First-principles data

Calculations on Na2BiCuCl6 (R3) with r²SCAN yield a formation energy from the elements of -1.41 eV atom⁻¹.
With HSE, we obtain for YHI$_{2}$ (P6$_{3}$/mmc, no. 194) a theoretical E$_{gap}$ of 3.65 eV.